According to HSE06, of the electrons alone, at long wavelengths, pyrite-type zinc disulfide has a double refraction of 0.000 and a refr. index of 2.621. At the r²SCAN, of the electrons alone, at long wavelengths level, RbTe2O6 [C2/m, no. 12] shows a double refraction of 0.164 and a refr. index of 2.086. According to r²SCAN, of the electrons alone, at long wavelengths, Ca7Si16O39 [P-3] has a double refraction of 0.095 and a refr. index of 1.503. According to r²SCAN, of the electrons alone, at long wavelengths, B3O2F5 [Cc] has a double refraction of 0.061 and a refr. index of 1.379.